{"formula": "a-InGaZnO4 obtained at a quenching rate of 270 K ps⁻¹", "case": "O atom (neighbours Ga at 1.82 Å (which has 5 O), Ga at 1.94 Å (5 O), In at 2.18 Å (6 O)), defect-free quenched model 5 in its rearranged, lower-energy state, convolved with a 1 eV broadening function, energy axis calibrated on the observed ZnO peak", "xc": "r2SCAN with a full core hole", "remark": "not checked against measurements; a learned potential made the glass", "X-ray absorption cross-section σ at O K-edge peak 1 of 2 [Mb]": 0.99, "X-ray absorption cross-section σ at the 2nd of 2 O K-edge peaks [Mb]": 0.78}
{"formula": "α-aluminum(III) oxide", "case": "defect pair of a C-for-Al substitution and a Zr-for-Al substitution, charge -1, spin 1/2, about C1 symmetry, nucleus: O with 1 C at 1.28 Å and 3 Al at 1.90 to 2.23 Å, 1.28 Å from the atom with the most spin", "xc": "hybrid DFT (HSE06)", "remark": "this charge is never the stable one", "smallest-magnitude principal value of the ¹⁷O hyperfine tensor [MHz]": 3.05, "principal component of A(¹⁷O) with the second-largest magnitude [MHz]": 9.24, "¹⁷O A-tensor eigenvalue of largest magnitude [MHz]": -40.8, "core correction A1c to the ¹⁷O Fermi-contact hyperfine coupling [MHz]": 9.82}
{"formula": "clean (100) surface of aluminum", "case": "one impact of a neutral 25 eV Ar atom, normal incidence, aimed 0.1 Å from the topmost Al atom, impact parameters 0.10 Å to top-layer Al and 1.90 Å to Al lying 2.1 Å below the top, slab temperature 0 K", "xc": "DFT (r2SCAN)", "remark": "not checked against measurements; one trajectory, not a mean", "net impact-induced energy change after slab relaxation, counting departed species at rest and taking the unimpacted slab plus free projectile as zero [eV]": 1.04}
{"formula": "Ni(CH2CHCH)Cp adsorbed on Al-terminated NiAl(100)", "xc": "r2SCAN+rVV10//rev-vdW-DF2", "remark": "the same calculation in rev-vdW-DF2 missed its lab check", "formation energy relative to Ni(s), CH4(g) and H2(g) [eV]": 7.18}
{"formula": "the aqueous cleavage of the Si-O bond of Si(NH2)2(OH)-OSiH3 (a cluster model of silicon oxynitride) by HO2⁻ (keeping its O-O bond)", "case": "3 further explicit waters, etchant at 1 mol/L, associative path", "xc": "LC-ωPBE-D3(BJ)/SMD//B3LYP-D4", "remark": "this method missed its lab check; the change with temperature is unreliable; probably overstates the barrier, as another protonated group would leave first", "decadic logarithm of the Eyring–Polanyi rate per bond in s⁻¹ at 80 °C with etchant at 1 mol dm⁻³": 3.5}
{"formula": "bare (-111) surface of monoclinic ZrO2", "case": "C atom (in C2F3O2; bonded to 2 O and C) of reacted CF3COOH (split into C2F3O2 (on Zr) and H (on O)), surface coverage 0.75 nm⁻²", "xc": "r2SCAN on r2SCAN+rVV10 geometries", "remark": "other products may be lower; less sure, as electrons probably drifted into a level that the hole pulls down", "C Bader charge (core-hole state, incl. hole charge) [e]": 0.58, "Bader electrons gained by the adsorbate upon core-hole creation (overestimates the charge transfer)": 0.33}
{"formula": "gallium zinc oxide (amorphous, 1 Ga per 5 Zn)", "case": "Zn atom (bonded to 5 O at 1.94 to 2.32 Å), pristine, quenched model 3", "xc": "r2SCAN with semicore states", "remark": "such values missed their lab check; a learned potential made the glass", "⁶⁷Zn quadrupole coupling C_Q (eQV_zz/h) [MHz]": -21.5}
{"formula": "reaction Ir(hfac)(CO)2* → Ir(CO)2* + hfac* on Ir(211) precovered with 7.7 NH per nm²", "case": "1.82 nm² cell, hfac: hexafluoroacetylacetonate", "xc": "rev-vdW-DF2", "remark": "the barrier may be far too high, as the path may not begin at the reactant's lowest pose; DFT didn't follow the whole path", "Ir-O bond length in the transition state (breaking bond) [Å]": 2.51, "ν‡ (magnitude of the imaginary frequency, fixed slab) [1/cm]": 68, "net adsorbate charge at the transition state from Bader analysis [e]": -0.54, "zero-point energy correction to the forward activation energy [eV]": -0.03}